With r²SCAN, we obtain for Ca on La's site next to interstitial H in rhombohedral LaAlO3 (R-3c) (charge 0) a Bader partial charge q on one oxygen atom lying 2.8 Å from the defect center of -1.57 e, a Bader partial charge q on one aluminum atom lying 2.8 Å from the defect center of 2.52 e, a Bader partial charge q on one oxygen atom lying 2.9 Å from the defect center of -1.56 e, a mean Bader charge on 2 O atoms at 3.0 Å from the defect centre of -1.57 e, a Bader partial charge q on one oxygen atom lying 3.2 Å from the defect center of -1.56 e and a Bader partial charge q on one lanthanum atom lying 3.2 Å from the defect center of 2.14 e. With r²SCAN, we obtain for the recoil ejection of N from the surface of GaN(0001) surface with F at three-quarter coverage with respect to the top Ga layer (N bonded to 4 Ga atoms of the slab and 2.34 Å lower than the highest atom, initial velocity along the outward normal, 1.05 nm² supercell, T = 0 K) (remark: not checked against measurements) a neutral N removal energy at frozen geometry of 8.70 eV. With binary-encounter-Bethe (BEB) theory on G0W0 levels//ωB97X-D3(BJ), we obtain for gaseous dmbd (name: 2,3-dimethyl-1,3-butadiene) (remark: this method missed its lab check) a total electron ionization (EI) cross-section maximum of 16.2 Å². With r²SCAN, we obtain for brittle cleavage parallel to the (001) crystallographic plane of Ag<sub>3</sub>Sn intermetallic (Pmmn, #59) (orthorhombic D0a, axes chosen so that b < c < a) (remark: this method missed its lab check; leaves out plastic flow and lattice trapping) a mode I critical stress intensity factor from the Griffith criterion, minimized over crack-front directions of 0.327 MPa m^0.5 and a maximum Griffith mode-I fracture toughness over crack-front directions of 0.343 MPa m^0.5. Calculations on a surface Co atom (bonded to H and 9 Co; level with the adsorbate-free surface's top heavy atom; one of 2 alike) beside reacted SiH3Cl (split into ClH2Si (on Co) and H (on Co)) on bare Co(0001) (coverage 1.19 per nm²) with PBEsol ΔSCF on r2SCAN+rVV10 geometries (remark: its lab check passed, but had no case like this; other products may be lower; about the mean of a spin-split line) yield a ΔBE(Co 2p3/2) vs. the substrate peak of -0.17 eV. With r2SCAN+rVV10, we obtain for the reaction O-Sn(OMe)3* + H2O → O-Sn(OH)(OMe)2* + MeOH (co-reactant's ligand exchange; following O-H* + Sn(OMe)4 → O-Sn(OMe)3* + MeOH; the grafted Sn is bonded to one O and one OH of the surface) on (101) surface of α-cristobalite SiO<sub>2</sub> with 4.9 Q³ silanols per nm² (computational cell spanning 1.63 nm^2) (remark: charges from the smooth valence density) a net Bader charge of the reacting Sn at the TS of 2.55 e and a net Bader charge of the reacting H at the TS of 0.63 e. With rev-vdW-DF2//r2SCAN+rVV10, we obtain for the removal of one surface atom as SiF2(g) on silicon (111) surface, initially bare with a (2×2) adatom and rest-atom structure, with 19.5 × 10¹⁴ F atoms/cm² adsorbed (in-plane supercell area: 1.53 nm2) (remark: not checked against measurements; a rebuilt layer, which a real surface needn't reach; an upper bound) a removal energy of the most easily removed site found, with surface species providing any ligands of 1.83 eV. With r2SCAN+rVV10, we obtain for the etch step (*N)SiCl3 + Cl2(g) → *NCl + SiCl4(g) (Cl2 breaking the last Si-N back bond; once the site has reacted with 2 HCl) on β-Si<sub>3</sub>N<sub>4</sub>(0001) with a mixed termination of 6.0 NH and 6.0 Cl per nm² (lateral cell size: 1.50 nm²) (remark: includes the strain of a crowded layer) a new N-Cl bond length in the product of 1.74 Å.